Relaxed structures from a DFT study of these cases:
- a 2-atom Mg cluster on hydroxylated monoclinic HfO2(-111), with 2.3 terminal OH and 2.3 bridging OH per nm²
- a single Mg adatom on hydroxylated monoclinic HfO2(-111), with 2.3 terminal OH and 2.3 bridging OH per nm²
- a 3-atom Mg cluster on hydroxylated monoclinic HfO2(-111), with 2.3 terminal OH and 2.3 bridging OH per nm²
- a 4-atom Mg cluster on hydroxylated monoclinic HfO2(-111), with 2.3 terminal OH and 2.3 bridging OH per nm²
- a 5-atom Mg cluster on hydroxylated monoclinic HfO2(-111), with 2.3 terminal OH and 2.3 bridging OH per nm²
- a 6-atom Mg cluster on hydroxylated monoclinic HfO2(-111), with 2.3 terminal OH and 2.3 bridging OH per nm²

They can include metastable forms and reference structures, such as a clean host or a free molecule. Learned potentials proposed many of the starting structures, and made any amorphous part.

A slab (H12Hf36Mg6O78), relaxed in r2SCAN+rVV10 with the first 45 atoms held:
132
Lattice="11.8704 0 0 -4.9449 11.0328 0 0 0 29.8" pbc="T T F"
H 5.752 0.768 2.002
H 0.146 4.445 2.002
H 6.412 8.123 2.002
O 6.536 0.736 2.554
O 0.931 4.414 2.554
O 7.197 8.091 2.554
H 7.313 2.318 2.788
H 1.708 5.995 2.788
H -3.897 9.673 2.788
O 7.826 3.063 3.194
O 2.221 6.74 3.194
O -3.384 10.418 3.194
O 10.59 0.437 3.717
O 4.985 4.115 3.717
O -0.62 7.792 3.717
O 4.18 0.523 3.891
O -1.425 4.201 3.891
O 4.84 7.878 3.891
O 1.743 1.993 4.308
Hf 9.5 2.306 4.263
O 8.008 5.67 4.308
Hf 3.895 5.984 4.263
O 2.403 9.348 4.308
Hf -1.71 9.662 4.263
Hf 6.26 0.164 4.484
O 8.253 0.694 4.527
Hf 3.756 2.563 4.467
Hf 0.655 3.842 4.484
O 2.648 4.372 4.527
Hf -1.849 6.241 4.467
Hf 6.92 7.519 4.484
O -2.957 8.05 4.527
Hf 4.416 9.918 4.467
Hf 0.508 0.409 4.787
Hf 6.773 4.087 4.787
Hf 1.168 7.764 4.787
O 5.818 2.115 5.187
O 0.212 5.793 5.187
O 6.478 9.47 5.187
O -0.556 2.245 5.378
O 5.71 5.923 5.378
O 0.105 9.6 5.378
O 8.502 3.201 5.728
O 2.897 6.879 5.728
O -2.708 10.556 5.728
O 3.697 2.769 6.44
O -1.896 6.459 6.434
O 4.368 10.132 6.432
O 6.61 0.156 6.804
O 1.022 3.833 6.795
O 7.276 7.518 6.803
O 0.204 0.296 6.942
O 6.466 3.977 6.947
O 0.865 7.647 6.945
Hf 5.477 1.988 7.315
Hf -0.107 5.661 7.303
Hf 6.144 9.336 7.307
Hf -0.266 2.289 7.531
O 4.219 0.406 7.622
O -1.384 4.095 7.568
Hf 5.996 5.964 7.576
O 4.879 7.765 7.606
Hf 0.387 9.633 7.558
O 9.632 1.685 7.69
Hf 8.516 3.511 7.729
O 4.02 5.349 7.687
Hf 2.915 7.157 7.742
O -1.594 9.034 7.678
Hf -2.695 10.847 7.745
Hf 8.378 0.113 7.982
Hf 2.773 3.781 8.017
Hf -2.835 7.459 7.994
O 1.759 1.792 8.342
O 8.043 5.485 8.321
O 2.451 9.15 8.311
O 7.241 1.961 8.508
O 1.634 5.627 8.535
O -3.98 9.313 8.535
O 4.523 2.952 8.891
O -1.052 6.645 8.871
O 5.192 10.325 8.871
O -0.253 2.632 9.556
O 5.983 6.224 9.6
O 0.366 9.819 9.589
O 8.822 3.548 9.871
O 3.177 7.209 9.931
O -2.419 10.908 9.926
O 2.393 3.648 10.129
O -3.198 7.333 10.096
O 3.06 11.021 10.086
Hf 2.108 9.026 10.41
Hf 1.443 1.692 10.465
Hf 7.712 5.368 10.466
Hf 7.609 1.98 10.693
Hf -3.654 9.3 10.745
O 5.612 1.391 10.826
Hf 2.023 5.612 10.799
O 0.22 0.106 10.944
Hf 4.485 3.241 10.926
O 6.513 3.77 10.921
O 0.03 5.082 10.853
Hf -1.145 6.855 10.879
O 6.246 8.762 10.855
Hf 5.135 10.605 10.874
Hf -1.272 3.502 11.028
Hf 4.978 7.176 11.148
O 0.912 7.481 11.146
Hf -0.637 10.89 11.071
O 9.646 1.605 11.316
O 4.041 5.219 11.347
O -1.583 8.894 11.335
O -2.37 5.302 11.547
O 3.86 9.038 11.549
O 3.176 1.667 11.616
O 0.344 2.638 12.101
O 6.726 6.311 12.083
O 1.235 10.109 12.07
H 1.767 10.911 12.238
H 7.219 6.899 12.671
O 7.476 1.687 12.784
O -3.695 8.89 12.82
H 0.262 2.067 12.879
O 1.852 5.628 12.881
H 8.296 1.362 13.187
H 2.668 5.394 13.339
H 7.382 9.162 13.305
Mg 0.885 7.276 13.388
Mg -1.782 8.967 13.382
Mg 3.242 1.184 13.719
Mg 3.863 8.983 13.671
Mg 5.914 2.286 13.859
Mg 0.805 10.139 14.24

A slab (H12Hf36Mg6O78), relaxed in r2SCAN+rVV10 with the first 45 atoms held:
132
Lattice="11.8704 0 0 -4.9449 11.0328 0 0 0 29.8" pbc="T T F"
H 5.752 0.768 2.002
H 0.146 4.445 2.002
H 6.412 8.123 2.002
O 6.536 0.736 2.554
O 0.931 4.414 2.554
O 7.197 8.091 2.554
H 7.313 2.318 2.788
H 1.708 5.995 2.788
H -3.897 9.673 2.788
O 7.826 3.063 3.194
O 2.221 6.74 3.194
O -3.384 10.418 3.194
O 10.59 0.437 3.717
O 4.985 4.115 3.717
O -0.62 7.792 3.717
O 4.18 0.523 3.891
O -1.425 4.201 3.891
O 4.84 7.878 3.891
O 1.743 1.993 4.308
Hf 9.5 2.306 4.263
O 8.008 5.67 4.308
Hf 3.895 5.984 4.263
O 2.403 9.348 4.308
Hf -1.71 9.662 4.263
Hf 6.26 0.164 4.484
O 8.253 0.694 4.527
Hf 3.756 2.563 4.467
Hf 0.655 3.842 4.484
O 2.648 4.372 4.527
Hf -1.849 6.241 4.467
Hf 6.92 7.519 4.484
O -2.957 8.05 4.527
Hf 4.416 9.918 4.467
Hf 0.508 0.409 4.787
Hf 6.773 4.087 4.787
Hf 1.168 7.764 4.787
O 5.818 2.115 5.187
O 0.212 5.793 5.187
O 6.478 9.47 5.187
O -0.556 2.245 5.378
O 5.71 5.923 5.378
O 0.105 9.6 5.378
O 8.502 3.201 5.728
O 2.897 6.879 5.728
O -2.708 10.556 5.728
O 3.704 2.773 6.43
O -1.889 6.474 6.426
O 4.369 10.15 6.44
O 6.63 0.162 6.815
O 1.018 3.84 6.79
O 7.272 7.521 6.796
O 0.198 0.3 6.945
O 0.866 7.655 6.949
O 6.466 3.969 6.951
Hf 5.498 1.977 7.305
Hf -0.111 5.659 7.284
Hf 6.136 9.348 7.318
Hf -0.272 2.287 7.538
O 4.219 0.409 7.577
O -1.391 4.093 7.556
Hf 5.994 5.967 7.569
O 4.876 7.757 7.567
Hf 0.397 9.651 7.574
O 9.632 1.671 7.716
Hf 8.513 3.486 7.73
O 4.023 5.351 7.714
Hf 2.917 7.181 7.745
O -1.578 9.041 7.704
Hf -2.691 10.857 7.748
Hf 8.382 0.095 8.037
Hf 2.774 3.778 7.984
Hf -2.851 7.487 7.965
O 1.752 1.803 8.332
O 8.066 5.481 8.28
O 2.442 9.156 8.332
O 1.626 5.638 8.53
O -3.971 9.322 8.522
O 7.233 1.962 8.56
O -1.078 6.638 8.841
O 4.517 2.912 8.859
O 5.162 10.231 8.914
O -0.277 2.649 9.561
O 6.035 6.274 9.589
O 0.422 9.952 9.601
O 8.814 3.554 9.889
O 3.223 7.232 9.919
O -2.374 10.921 9.921
O 8.016 0.013 10.15
O 2.406 3.67 10.088
O -3.204 7.349 10.075
Hf 7.781 5.385 10.39
Hf 1.442 1.7 10.452
Hf 2.113 9.041 10.467
Hf 1.978 5.641 10.72
O 0.201 0.144 10.764
Hf 7.605 1.998 10.784
O 0.011 5.079 10.846
Hf -1.122 6.902 10.789
Hf -3.575 9.343 10.753
Hf 4.459 3.236 10.859
O 6.463 3.844 10.884
O 0.896 7.435 10.947
O 5.64 1.43 11.004
Hf 5.143 10.635 10.952
Hf -1.276 3.497 11.054
Hf 4.999 7.215 11.13
O 6.347 8.747 11.053
Hf -0.615 10.859 11.153
O 4.022 5.246 11.349
O -1.548 8.879 11.305
O 9.646 1.59 11.372
O -2.337 5.354 11.543
O 3.197 1.683 11.58
O 3.863 9.015 11.597
O 0.392 2.668 12.109
O 6.773 6.1 12.122
O 1.138 9.965 12.073
H 0.951 3.343 12.537
O 7.728 2.744 12.785
O 1.864 5.133 12.807
H 7.18 6.687 12.788
O -3.58 9.631 12.819
H 1.094 9.736 13.007
Mg 6.412 4.189 13.185
H -2.711 9.725 13.241
H 1.13 5.497 13.31
H 8.302 2.255 13.383
Mg 3.746 5.301 13.448
Mg 3.91 1.671 13.621
Mg 3.861 8.636 13.673
Mg 6.585 9.536 13.78
Mg 5.827 6.812 15.011

A slab (H12Hf36Mg6O78), relaxed in PBEsol with the first 45 atoms held:
132
Lattice="11.8704 0 0 -4.9449 11.0328 0 0 0 29.8" pbc="T T F"
H 5.752 0.768 2.002
H 0.146 4.445 2.002
H 6.412 8.123 2.002
O 6.536 0.736 2.554
O 0.931 4.414 2.554
O 7.197 8.091 2.554
H 7.313 2.318 2.788
H 1.708 5.995 2.788
H -3.897 9.673 2.788
O 7.826 3.063 3.194
O 2.221 6.74 3.194
O -3.384 10.418 3.194
O 10.59 0.437 3.717
O 4.985 4.115 3.717
O -0.62 7.792 3.717
O 4.18 0.523 3.891
O -1.425 4.201 3.891
O 4.84 7.878 3.891
O 1.743 1.993 4.308
Hf 9.5 2.306 4.263
O 8.008 5.67 4.308
Hf 3.895 5.984 4.263
O 2.403 9.348 4.308
Hf -1.71 9.662 4.263
Hf 6.26 0.164 4.484
O 8.253 0.694 4.527
Hf 3.756 2.563 4.467
Hf 0.655 3.842 4.484
O 2.648 4.372 4.527
Hf -1.849 6.241 4.467
Hf 6.92 7.519 4.484
O -2.957 8.05 4.527
Hf 4.416 9.918 4.467
Hf 0.508 0.409 4.787
Hf 6.773 4.087 4.787
Hf 1.168 7.764 4.787
O 5.818 2.115 5.187
O 0.212 5.793 5.187
O 6.478 9.47 5.187
O -0.556 2.245 5.378
O 5.71 5.923 5.378
O 0.105 9.6 5.378
O 8.502 3.201 5.728
O 2.897 6.879 5.728
O -2.708 10.556 5.728
O 3.699 2.778 6.44
O -1.899 6.462 6.433
O 4.37 10.133 6.431
O 6.609 0.161 6.801
O 1.02 3.836 6.794
O 7.278 7.518 6.805
O 0.208 0.297 6.94
O 6.469 3.979 6.941
O 0.866 7.649 6.942
Hf 5.476 1.985 7.303
Hf -0.111 5.66 7.297
Hf 6.147 9.332 7.298
Hf -0.264 2.293 7.53
O 4.214 0.41 7.608
O -1.389 4.093 7.563
Hf 5.999 5.968 7.571
O 4.878 7.765 7.6
Hf 0.39 9.638 7.558
O 9.632 1.688 7.695
Hf 8.51 3.51 7.731
O 4.022 5.354 7.69
Hf 2.908 7.159 7.743
O -1.591 9.037 7.689
Hf -2.699 10.846 7.746
Hf 8.376 0.118 7.979
Hf 2.769 3.793 8.017
Hf -2.833 7.462 8.003
O 1.754 1.797 8.343
O 8.032 5.484 8.333
O 2.447 9.153 8.311
O 7.237 1.962 8.508
O 1.633 5.63 8.528
O -3.978 9.31 8.539
O 4.53 2.965 8.885
O -1.062 6.633 8.866
O 5.198 10.327 8.86
O -0.255 2.638 9.556
O 5.97 6.226 9.601
O 0.37 9.864 9.583
O 8.817 3.542 9.878
O 3.189 7.211 9.933
O -2.415 10.914 9.925
O 2.4 3.659 10.121
O -3.2 7.331 10.1
O 3.07 11.026 10.072
Hf 2.101 9.029 10.414
Hf 1.443 1.691 10.463
Hf 7.709 5.365 10.476
Hf 7.614 1.971 10.694
Hf -3.643 9.308 10.746
O 5.611 1.404 10.826
Hf 2.024 5.622 10.801
Hf 5.133 10.599 10.849
O 0.222 0.1 10.944
Hf 4.483 3.238 10.899
O 0.029 5.082 10.864
Hf -1.149 6.85 10.874
O 6.245 8.766 10.851
Hf -1.271 3.499 11.033
O 6.519 3.767 10.973
Hf 4.99 7.172 11.134
O 0.898 7.477 11.089
Hf -0.629 10.89 11.081
O 9.644 1.602 11.339
O -1.578 8.902 11.316
O 4.049 5.223 11.365
O -2.372 5.295 11.545
O 3.861 9.06 11.549
O 3.193 1.684 11.586
O 0.347 2.633 12.093
O 6.729 6.348 12.083
O 1.215 10.098 12.058
H 1.746 10.915 12.284
H 7.262 7.033 12.556
O 7.442 1.504 12.752
O -3.71 8.757 12.805
H 0.294 2.057 12.884
O 1.838 5.615 12.873
H 8.295 1.238 13.159
H 2.688 5.449 13.323
H 7.375 9.078 13.3
Mg 0.826 7.247 13.403
Mg -1.783 8.93 13.387
Mg 3.161 1.126 13.707
Mg 3.794 8.906 13.704
Mg 5.885 2.14 13.875
Mg 0.829 10.09 14.354

A slab (H12Hf36Mg6O78), relaxed in rev-vdW-DF2 with the first 45 atoms held:
132
Lattice="11.8704 0 0 -4.9449 11.0328 0 0 0 29.8" pbc="T T F"
H 5.752 0.768 2.002
H 0.146 4.445 2.002
H 6.412 8.123 2.002
O 6.536 0.736 2.554
O 0.931 4.414 2.554
O 7.197 8.091 2.554
H 7.313 2.318 2.788
H 1.708 5.995 2.788
H -3.897 9.673 2.788
O 7.826 3.063 3.194
O 2.221 6.74 3.194
O -3.384 10.418 3.194
O 10.59 0.437 3.717
O 4.985 4.115 3.717
O -0.62 7.792 3.717
O 4.18 0.523 3.891
O -1.425 4.201 3.891
O 4.84 7.878 3.891
O 1.743 1.993 4.308
Hf 9.5 2.306 4.263
O 8.008 5.67 4.308
Hf 3.895 5.984 4.263
O 2.403 9.348 4.308
Hf -1.71 9.662 4.263
Hf 6.26 0.164 4.484
O 8.253 0.694 4.527
Hf 3.756 2.563 4.467
Hf 0.655 3.842 4.484
O 2.648 4.372 4.527
Hf -1.849 6.241 4.467
Hf 6.92 7.519 4.484
O -2.957 8.05 4.527
Hf 4.416 9.918 4.467
Hf 0.508 0.409 4.787
Hf 6.773 4.087 4.787
Hf 1.168 7.764 4.787
O 5.818 2.115 5.187
O 0.212 5.793 5.187
O 6.478 9.47 5.187
O -0.556 2.245 5.378
O 5.71 5.923 5.378
O 0.105 9.6 5.378
O 8.502 3.201 5.728
O 2.897 6.879 5.728
O -2.708 10.556 5.728
O -1.903 6.457 6.449
O 4.364 10.128 6.447
O 3.694 2.772 6.454
O 6.613 0.158 6.816
O 1.022 3.833 6.811
O 7.282 7.514 6.822
O 0.204 0.292 6.958
O 6.468 3.974 6.962
O 0.864 7.646 6.962
Hf 5.48 1.986 7.324
Hf -0.112 5.663 7.32
Hf 6.149 9.333 7.321
O 4.215 0.41 7.642
Hf -0.266 2.287 7.556
O -1.389 4.091 7.599
Hf 6 5.963 7.601
O 4.878 7.763 7.634
Hf 0.39 9.634 7.587
O 9.629 1.677 7.707
O 4.021 5.346 7.704
O -1.591 9.029 7.704
Hf 8.509 3.5 7.752
Hf 2.907 7.154 7.763
Hf -2.7 10.839 7.763
Hf 8.372 0.105 8.014
Hf 2.766 3.783 8.041
Hf -2.833 7.451 8.035
O 1.759 1.79 8.374
O 8.038 5.476 8.366
O 2.445 9.147 8.35
O 7.231 1.953 8.551
O 1.63 5.624 8.565
O -3.979 9.305 8.574
O 4.534 2.958 8.924
O -1.055 6.631 8.911
O 5.201 10.324 8.901
O -0.269 2.61 9.599
O 5.972 6.21 9.644
O 0.36 9.85 9.629
O 8.823 3.526 9.917
O 3.199 7.201 9.971
O -2.406 10.901 9.966
O 3.067 11.013 10.129
O 2.4 3.647 10.164
O -3.198 7.321 10.153
Hf 1.444 1.681 10.507
Hf 7.713 5.351 10.525
Hf 2.098 9.015 10.471
Hf 7.61 1.959 10.763
Hf -3.644 9.295 10.807
O 5.609 1.389 10.902
Hf 4.483 3.227 10.946
O 0.028 5.06 10.903
Hf 2.02 5.611 10.856
Hf -1.144 6.84 10.939
O 6.244 8.743 10.885
Hf 5.132 10.578 10.907
O 0.222 0.091 11.004
O 6.516 3.758 11.03
Hf -1.273 3.48 11.097
O 0.9 7.461 11.146
Hf 4.986 7.159 11.201
Hf -0.635 10.87 11.153
O 9.641 1.579 11.414
O 4.045 5.209 11.439
O -1.574 8.892 11.41
O 9.496 5.28 11.621
O 3.85 9.041 11.637
O 3.189 1.669 11.66
O 1.206 10.07 12.138
O 0.364 2.632 12.162
O 6.726 6.307 12.158
H 1.735 10.875 12.374
H 7.243 6.952 12.687
O 7.438 1.571 12.852
O 1.841 5.596 12.945
O -3.713 8.826 12.884
H 0.321 2.074 12.967
H 8.293 1.339 13.267
H 2.67 5.372 13.407
H 7.358 9.113 13.376
Mg -1.777 8.965 13.491
Mg 0.783 7.167 13.567
Mg 3.121 1.183 13.81
Mg 3.862 8.826 13.827
Mg 5.9 2.148 14.048
Mg 0.944 10.014 14.504

A slab (H12Hf36Mg6O78, net moment 2 μB), relaxed in PBEsol with the first 45 atoms held:
132
Lattice="11.8704 0 0 -4.9449 11.0328 0 0 0 29.8" pbc="T T F"
H 5.752 0.768 2.002
H 0.146 4.445 2.002
H 6.412 8.123 2.002
O 6.536 0.736 2.554
O 0.931 4.414 2.554
O 7.197 8.091 2.554
H 7.313 2.318 2.788
H 1.708 5.995 2.788
H -3.897 9.673 2.788
O 7.826 3.063 3.194
O 2.221 6.74 3.194
O -3.384 10.418 3.194
O 10.59 0.437 3.717
O 4.985 4.115 3.717
O -0.62 7.792 3.717
O 4.18 0.523 3.891
O -1.425 4.201 3.891
O 4.84 7.878 3.891
O 1.743 1.993 4.308
Hf 9.5 2.306 4.263
O 8.008 5.67 4.308
Hf 3.895 5.984 4.263
O 2.403 9.348 4.308
Hf -1.71 9.662 4.263
Hf 6.26 0.164 4.484
O 8.253 0.694 4.527
Hf 3.756 2.563 4.467
Hf 0.655 3.842 4.484
O 2.648 4.372 4.527
Hf -1.849 6.241 4.467
Hf 6.92 7.519 4.484
O -2.957 8.05 4.527
Hf 4.416 9.918 4.467
Hf 0.508 0.409 4.787
Hf 6.773 4.087 4.787
Hf 1.168 7.764 4.787
O 5.818 2.115 5.187
O 0.212 5.793 5.187
O 6.478 9.47 5.187
O -0.556 2.245 5.378
O 5.71 5.923 5.378
O 0.105 9.6 5.378
O 8.502 3.201 5.728
O 2.897 6.879 5.728
O -2.708 10.556 5.728
O 3.72 2.793 6.427
O -1.906 6.474 6.437
O 4.376 10.152 6.431
O 6.625 0.172 6.809
O 1.005 3.843 6.786
O 7.292 7.513 6.804
O 6.478 3.976 6.941
O 0.859 7.657 6.947
O 0.204 0.298 6.951
Hf 5.495 1.974 7.285
Hf -0.126 5.665 7.292
Hf 6.155 9.335 7.299
Hf 6.002 5.974 7.536
O 4.878 7.76 7.543
O 4.212 0.417 7.566
Hf -0.27 2.297 7.57
O -1.398 4.085 7.554
Hf 0.391 9.655 7.588
O 9.631 1.681 7.736
Hf 8.517 3.497 7.748
O 4.033 5.361 7.696
Hf 2.902 7.175 7.733
O -1.579 9.031 7.72
Hf -2.7 10.841 7.737
Hf 8.383 0.101 8.004
Hf 2.755 3.814 7.963
Hf -2.837 7.47 8.027
O 1.795 1.815 8.284
O 2.442 9.155 8.308
O 8.018 5.476 8.35
O 1.623 5.635 8.504
O -3.974 9.311 8.543
O 7.233 1.965 8.558
O 4.538 2.966 8.845
O -1.105 6.562 8.884
O 5.172 10.238 8.87
O -0.225 2.655 9.59
O 6.015 6.334 9.577
O 0.411 9.988 9.595
O 8.845 3.582 9.936
O 3.25 7.194 9.877
O -2.383 10.916 9.9
O 2.417 3.712 10.066
O -3.201 7.357 10.148
O 3.07 11.016 10.101
Hf 1.495 1.71 10.381
Hf 2.126 9.031 10.42
Hf 7.727 5.377 10.464
Hf 7.602 1.962 10.745
O 0.182 0.165 10.775
Hf 4.488 3.249 10.789
Hf 2.027 5.665 10.752
O 0.89 7.46 10.758
Hf -3.571 9.378 10.796
O 6.506 3.791 10.91
Hf -1.127 6.912 10.881
Hf 5.113 10.533 10.88
O 5.628 1.45 10.968
O 6.349 8.765 11.047
Hf -1.283 3.525 11.143
O 0.05 5.085 11.083
Hf 5.015 7.178 11.069
Hf -0.647 10.962 11.132
O 9.631 1.55 11.318
O -1.508 8.893 11.33
O 4.072 5.244 11.378
O 3.238 1.75 11.509
O 3.901 8.956 11.525
O 9.447 5.375 11.634
O 0.476 2.411 12.131
O 6.625 6.258 12.14
O 1.144 9.895 12.107
H 1.684 10.584 12.57
O -3.419 10.147 12.729
O 7.514 1.303 12.8
H 0.856 3.035 12.8
O 2.006 5.804 12.84
H 7.129 6.756 12.812
Mg 0.138 0.484 13.141
H -2.484 10.21 13.139
H 2.854 5.523 13.221
H 6.697 1.537 13.276
Mg -0.45 8.939 13.294
Mg 9.371 1.625 13.449
Mg 9.341 4.818 13.698
Mg 0.231 5.906 13.73
Mg -0.479 3.174 15.03

A slab (H12Hf36Mg6O78, net moment 2 μB), relaxed in rev-vdW-DF2 with the first 45 atoms held:
132
Lattice="11.8704 0 0 -4.9449 11.0328 0 0 0 29.8" pbc="T T F"
H 5.752 0.768 2.002
H 0.146 4.445 2.002
H 6.412 8.123 2.002
O 6.536 0.736 2.554
O 0.931 4.414 2.554
O 7.197 8.091 2.554
H 7.313 2.318 2.788
H 1.708 5.995 2.788
H -3.897 9.673 2.788
O 7.826 3.063 3.194
O 2.221 6.74 3.194
O -3.384 10.418 3.194
O 10.59 0.437 3.717
O 4.985 4.115 3.717
O -0.62 7.792 3.717
O 4.18 0.523 3.891
O -1.425 4.201 3.891
O 4.84 7.878 3.891
O 1.743 1.993 4.308
Hf 9.5 2.306 4.263
O 8.008 5.67 4.308
Hf 3.895 5.984 4.263
O 2.403 9.348 4.308
Hf -1.71 9.662 4.263
Hf 6.26 0.164 4.484
O 8.253 0.694 4.527
Hf 3.756 2.563 4.467
Hf 0.655 3.842 4.484
O 2.648 4.372 4.527
Hf -1.849 6.241 4.467
Hf 6.92 7.519 4.484
O -2.957 8.05 4.527
Hf 4.416 9.918 4.467
Hf 0.508 0.409 4.787
Hf 6.773 4.087 4.787
Hf 1.168 7.764 4.787
O 5.818 2.115 5.187
O 0.212 5.793 5.187
O 6.478 9.47 5.187
O -0.556 2.245 5.378
O 5.71 5.923 5.378
O 0.105 9.6 5.378
O 8.502 3.201 5.728
O 2.897 6.879 5.728
O -2.708 10.556 5.728
O 3.714 2.788 6.443
O 4.371 10.15 6.446
O -1.911 6.47 6.452
O 6.629 0.169 6.826
O 1.01 3.84 6.801
O 7.295 7.512 6.819
O 0.201 0.293 6.971
O 6.474 3.972 6.96
O 0.855 7.653 6.967
Hf 5.496 1.976 7.307
Hf -0.125 5.667 7.316
Hf 6.154 9.338 7.324
O 4.212 0.416 7.596
Hf -0.27 2.292 7.597
O -1.399 4.084 7.582
Hf 6.001 5.97 7.561
O 4.875 7.758 7.567
Hf 0.391 9.65 7.615
O 4.03 5.351 7.709
O -1.581 9.023 7.733
O 9.63 1.673 7.752
Hf 8.515 3.492 7.767
Hf 2.901 7.167 7.753
Hf -2.7 10.836 7.756
Hf 8.383 0.089 8.036
Hf 2.753 3.802 7.995
Hf -2.839 7.459 8.055
O 1.797 1.808 8.32
O 2.442 9.147 8.342
O 8.019 5.472 8.382
O 1.618 5.629 8.545
O 7.229 1.96 8.594
O -3.978 9.304 8.582
O 4.543 2.963 8.888
O -1.1 6.563 8.927
O 5.172 10.227 8.916
O -0.235 2.637 9.629
O 6.004 6.319 9.618
O 0.4 9.963 9.639
O 3.251 7.185 9.914
O -2.376 10.905 9.94
O 8.844 3.578 9.974
O 2.413 3.7 10.114
O -3.204 7.349 10.193
O 3.065 11.006 10.152
Hf 1.488 1.698 10.433
Hf 7.724 5.373 10.514
Hf 2.126 9.021 10.47
O 0.177 0.153 10.812
Hf 7.597 1.953 10.798
Hf 4.485 3.236 10.848
Hf 2.021 5.65 10.814
O 0.89 7.45 10.832
Hf -3.576 9.368 10.846
Hf -1.128 6.899 10.94
Hf 5.112 10.528 10.949
O 5.625 1.428 11.003
O 6.506 3.786 10.981
O 0.043 5.067 11.112
Hf 5.007 7.164 11.132
O 6.346 8.752 11.101
Hf -1.289 3.515 11.199
Hf -0.651 10.942 11.198
O 9.625 1.548 11.393
O 4.068 5.234 11.446
O -1.517 8.881 11.417
O 3.23 1.738 11.587
O 3.889 8.941 11.606
O 9.437 5.365 11.713
O 0.475 2.401 12.207
O 6.631 6.255 12.215
O 1.145 9.877 12.18
H 1.686 10.541 12.665
H 0.899 3.019 12.847
O -3.442 10.147 12.801
O 7.509 1.367 12.88
O 1.976 5.747 12.922
H 7.135 6.787 12.86
H -2.534 10.175 13.246
Mg 0.111 0.468 13.277
H 2.821 5.485 13.323
H 6.687 1.575 13.358
Mg -0.431 8.956 13.432
Mg 9.371 1.645 13.554
Mg 9.346 4.81 13.806
Mg 0.235 5.952 13.897
Mg -0.422 3.185 15.191
